Compound & System & Theory & Remark & Core-level K 2p binding-energy shift (relative to K on Sn's site at charge -1) [eV] & Initial-state part of the K 2p shift (relative to K on Sn's site at charge -1) [eV] & Final-state (screening) part of the K 2p shift (relative to K on Sn's site at charge -1) [eV] \\
\hline
α-SnO & K-vacancy pair (K$_\text{Sn}$–V$_\text{O}$), charge +1, atom: K with 3 O at 2.60 to 2.62 Å, part of the defect & r2SCAN ΔSCF & such values missed their lab check, which had only other elements & 0.77 & 0.75 & 0.02 \\